{"formula": "a shorted capacitor of polar (Pca21) Hf0.5Zr0.5O2 (111) between Ir(111) electrodes", "case": "6 cation planes thick, ordered alloy, fcc Ir strained to fit the film, abrupt single-domain model, polarization counted from cubic fluorite, polarized from bottom to top, with one O vacancy just above cation plane 1 from the bottom (by its place in the cubic fluorite), on a site that is fourfold in the bulk, one per 45 Å², neutral cell", "xc": "r²SCAN+rVV10", "remark": "not checked against measurements; includes a local reversal of the film's polarization", "defect formation energy of the vacancy (chemical potential from O2 at 0 K, no correction applied) [eV]": 4.03}
{"formula": "a shorted capacitor of polar (Pca21) Hf0.5Zr0.5O2 (111) between Pt(111) electrodes", "case": "6 cation planes thick, ordered alloy, fcc Pt strained to fit the film, abrupt single-domain model, polarization counted from cubic fluorite, polarized from bottom to top, with one O vacancy just above cation plane 5 from the bottom (by its place in the cubic fluorite), on a site that is threefold in the bulk, one per 45 Å², neutral cell", "xc": "r²SCAN+rVV10", "remark": "not checked against measurements; an electrode reconstructed; the vacancy moved to another sort of site, and these values are for that one", "defect formation energy of the vacancy (chemical potential from O2 at 0 K, no correction applied) [eV]": 3.27, "electrons transferred from defect to bottom-electrode atoms (Bader)": 0.02, "electrons transferred from defect to top-electrode atoms (Bader)": 0.88}
{"formula": "short-circuited Ru(0001)/ZrO2(111)/Ru(0001) capacitor with a polar Pca2_1 film", "case": "6 cation planes thick, hcp Ru strained to fit the film, abrupt single-domain model, polarization counted from cubic fluorite, polarized from bottom to top, with one O vacancy just under cation plane 3 from the bottom (by its place in the cubic fluorite), on a site that is threefold in the bulk, one per 46 Å², neutral cell", "xc": "LDA on r²SCAN+rVV10 geometries", "remark": "not checked against measurements; includes a change in the film far from the defect", "defect formation energy of the vacancy (chemical potential from O2 at 0 K, no correction applied) [eV]": 6.21}
{"formula": "a shorted capacitor of wurtzite Al0.67Sc0.33N (0001) between Ti-ended TiN(111) electrodes", "case": "8 cation planes thick, ordered alloy with zigzag chains of the rarer cation, rock-salt TiN strained to fit the film, abrupt single-domain model, polarized from bottom to top, with one N vacancy in the layer of cation plane 7 from the bottom, one per 55 Å², neutral cell", "xc": "r²SCAN+rVV10", "remark": "not checked against measurements; the electrode is strained by up to 5.6%", "defect formation energy of the vacancy (chemical potential from N2 at 0 K, no correction applied) [eV]": 4.42, "electrons transferred from defect to bottom-electrode atoms (Bader)": 0.11, "electrons transferred from defect to top-electrode atoms (Bader)": -0.02}